Ga3AlPBiAs2 [Pm] was studied in r²SCAN, where its energy relative to the composition-weighted average of Ga3AlPAs3 and Ga3AlPBi3 in their Pmm2 forms equals 37.84 meV/atom.